| formula | symmetry | system | theory | remark | result |
|---|---|---|---|---|---|
| Al3Ir | P6_3/mmc, hexagonal | freestanding [10-10]-oriented nanowire, 0.46 nm in diameter,, 8 atoms per repeat, as Al6Ir2, 300 K, current along the wire | PBEsol + non-self-consistent spin-orbit coupling on rescaled r2SCAN geometries | not checked against measurements; partly reconstructed from the ideal cut; run without spin, though it may be magnetic | ballistic conductance 2.85 G₀; Sharvin conductance per unit cross section GSh/A 1.34 ×10¹⁵ S/m²; ratio of ballistic conductance per cross-sectional area to that of the bulk 5.14; (σ/τ)/(σ/τ)_bulk at equal constant τ 3.47 |
| gaseous Co(NH2)(iPr-amd) | - | name: amido(N,N'-diisopropylacetamidinato)cobalt | binary-encounter-Bethe (BEB) theory on Hartree-Fock orbitals with an ωB97M-V threshold | not checked against measurements; its ionization threshold is unsure | electron-impact total ionization cross section (TICS) at 8 eV 0.0265 Å²; electron-impact total ionization cross section (TICS) at 10 eV 0.448 Å²; electron-impact total ionization cross section (TICS) at 12 eV 1.22 Å²; electron-impact total ionization cross section (TICS) at 15 eV 3.39 Å²; electron-impact total ionization cross section (TICS) at 20 eV 9.21 Å²; electron-impact total ionization cross section (TICS) at 30 eV 18.3 Å² |
| an N vacancy with added Cl near the interface of Si2N2O on Si(001) | - | 0.2 Å into the Si from interface 1 | DFT-r2SCAN | one site in one model; the defect moves or rebonds away from this site; not checked against measurements | binding energy of Cl relative to a free Cl atom (positive if bound), charge state +1 before and after binding 2.12 eV; binding energy referenced to a single Cl atom in vacuum (p-type limit with EF at the Si VBM, positive for exothermic binding) 2.12 eV |
| clean (001) surface of silicon with 2×1 periodicity | - | reaction In (adatom) + Si (top layer) → In (top layer) + Si (adatom) (an adatom's exchange into the top layer), 2.36 nm² cell | r2SCAN+rVV10 | its electronic state is in doubt | change in zero-point energy on reaction 0.00 eV |
| amorphous Ta2O5 with 4.7 OH groups/nm² | - | N atom (in C5H16NSi, which has no bond to the surface; bonded to H, 2 C and Si; donating an H bond to O) of reacted SiMe3(NMe2) (turned into C5H16NSi (with H from the slab, with no bond to the surface)), coverage 0.79 per nm² | r2SCAN+rVV10 | one small patch, and a learned potential made the glass; the surface is metastable, as it has a lower form; other products may be lower | length of the N–H bond 1.08 Å; min. N-C bond distance 1.48 Å; longest N–C bond length 1.49 Å; length of the N–Si bond 1.85 Å; donated H-bond length (H···O) 1.53 Å; Δz above the uppermost heavy atom of the adsorbate-free surface 0.5 Å |
| β-Si3N4(0001) terminated with 6.0 NH2/nm² and 6.0 NH/nm² | - | etch step (*N)2SiF2 + HF(g) + NH3(g) → (*N)SiF3 + *NH + NH3(g) (HF breaking the Si-N back bond, with NH3 as the proton's relay; once the site has reacted with 1 HF; the site also has a dative bond to *NH2), 1.50 nm² cell | rev-vdW-DF2//r2SCAN+rVV10 | not checked against measurements; other bonds change too | ΔE_rxn (separated reactants → separated products, most favourable site found) -1.47 eV |
| Ca2CdPt2 | Immm, orthorhombic | (001) top surface, current in that plane and perpendicular to [100], single crystal with fully diffuse surfaces | r2SCAN + a Boltzmann size-effect model | not checked against measurements; its bulk resistivity comes from a calculation that missed its lab check | resistivity at 295 K for a film thickness of 5 nm 18.2 micro-ohm cm; resistivity at 295 K for a film thickness of 10 nm 14.8 micro-ohm cm; resistivity at 295 K for a film thickness of 20 nm 12.8 micro-ohm cm |
| SiO2/4H-SiC structure (polar faces) after nitridation | - | Si atom (bonded to 3 O at 1.65 to 1.69 Å and 1 Si at 2.56 Å; 1.4 Å from the defect's centre; 5.6 Å into the amorphous SiO2 from the interface at the Si face (0001) of 4H-SiC) at an O vacancy (charge 0; 5.4 Å into the amorphous SiO2 from the interface at the C face (000-1) of 4H-SiC) in a stack | PBEsol ΔSCF on HSE06 geometries | atoms' shifts narrowly missed their lab check; one small model of the interface; the frozen core made Si's shifts 12% too large in test molecules; includes this model's interface dipole | ΔEB(Si 2p) relative to the mean EB inside the 4H-SiC without the defect 2.38 eV; Si 2p binding energy shift due to initial-state effects, relative to the line averaged over the 4H-SiC interior before the defect is introduced 1.48 eV; final-state shift ΔE_final(Si 2p) vs. the mean line inside defect-free 4H-SiC 0.90 eV |
| non-centrosymmetric orthorhombic Pca21 ZrO2 co-substituted with N on 3.12% of the anion positions and Cl on 3.12% of the anion positions | - | stress-free, Zr32O60N2Cl2 cell, uniform polarization reversal with the polar and spacer layers swapping roles | r2SCAN+rVV10 | - | volume per cation at the transition state 35.39 Å³; theoretical VBM–CBM gap (at the transition state) 4.10 eV |
| O vacancy with extra H near the In-terminated InP(001)/Al2O3 interface | - | 0.1 Å into the amorphous Al2O3 from interface 1, the upper cation-terminated (001) face of InP against Al2O3 | DFT-HSE06 | one site in one model | total spin moment in charge state 0 1 μ_B; nearest-neighbor distance of the H atom, to Al, charge state 0 1.704 Å; IAO-based partial atomic charge on H at total charge 0 -0.21 e; largest local magnetic moment by Hirshfeld analysis, on In, charge state 0 0.45 μ_B |
| the gas-phase protolysis Ga(C2H5)3 + HBr → Ga(C2H5)2Br + C2H6 | - | - | PW6B95-D3(BJ)//ωB97X-D3(BJ) | the same calculation in ωB97M-V missed its lab check on activation energies | enthalpy of activation at 298 K (singlet pathway, from separated reactants) 0.4 kJ mol⁻¹ |
| clean Rh(111) | - | band of the symmetric C-H stretch of CH3 bonded to O (one mode per cell) at the reacting site before the step OMe* → O* + CH3* (earlier: OMe is adsorbed alone), 1.0 nm² cell | rev-vdW-DF2 | - | mean internuclear distance r of the bonds taking part in the stretch 1.102 Å |